First-principles data

LDA run on CoAgSi2 (Pmc21), under biaxial strain of -2% in the (100) plane finished: density of states within about 0.2 eV of the Fermi level = 0.353 states/eV per atom
MS2 run on BaYSiH (P-6m2) (remark: doubtful) finished: density of states within about 0.2 eV of the Fermi level = 0.051 states/eV per atom
revTPSS run on ordered Hf0.5Zr0.5SeTe (P2/m), uniaxially strained by +2.4% along [001] finished: density of states within about 0.2 eV of the Fermi level = 0.138 states/eV per atom
PBEsol run on KLaZrNbO6 (F-43m), P = 10 GPa finished: density of states within about 0.2 eV of the Fermi level = 0.224 states/eV per atom
optB88-vdW run on WNbS2Se2 (P3m1), under biaxial strain of -3% in the (0001) plane finished: density of states within about 0.2 eV of the Fermi level = 0.471 states/eV per atom
LDA run on Li3Cd (Fm-3m), under uniaxial strain of +1.5% in the [111] direction, other dimensions fixed (remark: doubtful: the k-mesh, or the interpolation on it, may be too coarse) finished: density of states within about 0.2 eV of the Fermi level = 0.451 states/eV per atom, mean Fermi velocity = 7.691 10⁵ m/s
r2SCAN run on cubic Laves phase LaAl2, P = 4.5 GPa finished: density of states within about 0.2 eV of the Fermi level = 0.535 states/eV per atom
PBE run on PbGeAs2 (P3m1) finished: density of states within about 0.2 eV of the Fermi level = 0.146 states/eV per atom
vdW-DF-cx run on VSi2 (I4/mmm) finished: density of states within about 0.2 eV of the Fermi level = 0.406 states/eV per atom, mean Fermi velocity = 5.061 10⁵ m/s, energy relative to the P6422 structure = 66.93 meV/atom
r2SCAN run on hexagonal WC, under biaxial strain of +1% in the (0001) plane finished: density of states within about 0.2 eV of the Fermi level = 0.139 states/eV per atom, energy relative to the unstrained cell = 5.780 meV/atom, mean in-plane stress, positive in tension = 8.726 GPa
vdW-DF-cx run on Au2In5 (I4/mmm), P = 8 GPa (remark: doubtful) finished: density of states within about 0.2 eV of the Fermi level = 0.376 states/eV per atom
r2SCAN run on VWC2 (Pmm2), under biaxial strain of -4.5% in the (001) plane finished: density of states within about 0.2 eV of the Fermi level = 0.591 states/eV per atom, mean Fermi velocity = 3.430 10⁵ m/s, energy relative to the unstrained cell = 104.8 meV/atom, mean in-plane stress, positive in tension = -40.81 GPa
PBEsol run on Li2CdPb (Fm-3m), in the Li2MgPb lattice finished: density of states within about 0.2 eV of the Fermi level = 0.324 states/eV per atom, mean Fermi velocity = 10.54 10⁵ m/s
PBE run on La2MnCoSi2 (P-4m2), under biaxial strain of +2% in the (001) plane finished: density of states within about 0.2 eV of the Fermi level = 0.902 states/eV per atom, spin polarisation near the Fermi level = -20.77 %, largest spin moment on one atom = 0.577 μB, energy relative to the unstrained cell = 7.608 meV/atom, mean in-plane stress, positive in tension = 3.051 GPa
r2SCAN run on Pt6AgIn (P4/mmm) finished: density of states within about 0.2 eV of the Fermi level = 0.864 states/eV per atom
PBEsol run on NbCo2Pt (P4/mmm) finished: density of states within about 0.2 eV of the Fermi level = 0.542 states/eV per atom, mean Fermi velocity = 3.058 10⁵ m/s, spin polarisation near the Fermi level = -33.90 %, shear modulus (Hill average) = 147.6 GPa, Young's modulus (Hill average) = 373.9 GPa, elastic constant C11 = 429.8 GPa
PBEsol run on Re2OsB2 (P4/mbm) finished: density of states within about 0.2 eV of the Fermi level = 0.575 states/eV per atom
PBEsol run on CeIr5 (P6/mmm), P = 20 GPa finished: density of states within about 0.2 eV of the Fermi level = 1.123 states/eV per atom
r2SCAN run on ordered ZrGe0.75Sn0.25 (P3m1), under biaxial strain of +1.2% in the (0001) plane finished: density of states within about 0.2 eV of the Fermi level = 0.571 states/eV per atom
PBE run on Ga2AlNSb2 (I-4m2), under biaxial strain of -2% in the (110) plane finished: density of states within about 0.2 eV of the Fermi level = 0.302 states/eV per atom, energy relative to the unstrained cell = 4.453 meV/atom, mean in-plane stress, positive in tension = -1.615 GPa
PBE run on Fe3Co3Ga2C (P4mm), +0.5% biaxial strain in the (001) plane finished: density of states within about 0.2 eV of the Fermi level = 0.663 states/eV per atom, spin polarisation near the Fermi level = -55.25 %, largest spin moment on one atom = 2.468 μB
PBEsol run on Co3Cu2 (C2/m), under biaxial strain of -0.8% in the (100) plane finished: density of states within about 0.2 eV of the Fermi level = 1.034 states/eV per atom, spin polarisation near the Fermi level = -68.09 %, largest spin moment on one atom = 1.611 μB, energy relative to the unstrained cell = 1.307 meV/atom, mean in-plane stress, positive in tension = -1.985 GPa
r2SCAN run on Fe2Pt3PdNi2 (Pmm2) finished: density of states within about 0.2 eV of the Fermi level = 0.610 states/eV per atom, spin polarisation near the Fermi level = -45.61 %, largest spin moment on one atom = 3.404 μB
PBEsol run on RuSi2 (Fm-3m) finished: density of states within about 0.2 eV of the Fermi level = 0.734 states/eV per atom, mean Fermi velocity = 5.720 10⁵ m/s